1. cubic Pd₂AgSn [Fm-3m, no. 225]: PBEsol+DMFT largest persistent d-electron local moment in the paramagnet 0.019 Bohr magnetons, maximum short-time (τ = 0) d-shell moment 0.652 Bohr magnetons, mass enhancement m*/m 1.015
2. orthorhombic TaMo₂ReSe₈ [Pmm2, no. 25], niobium-on-molybdenum substitution (site 2 of 2), 1-in-4 replacement: PBEsol+DMFT largest persistent d-electron local moment in the paramagnet 0.159 Bohr magnetons, maximum short-time (τ = 0) d-shell moment 1.766 Bohr magnetons
3. hexagonal Sr₃RhN₃ [P6₃/m, no. 176], (0001)-oriented surface, 5.3 Å thick film: PBEsol+DMFT largest persistent d-electron local moment in the paramagnet 0.093 Bohr magnetons, maximum short-time (τ = 0) d-shell moment 1.234 Bohr magnetons
4. CoNi [P-6m2]: PBEsol+DMFT largest persistent d-electron local moment in the paramagnet 0.918 Bohr magnetons, maximum short-time (τ = 0) d-shell moment 1.648 Bohr magnetons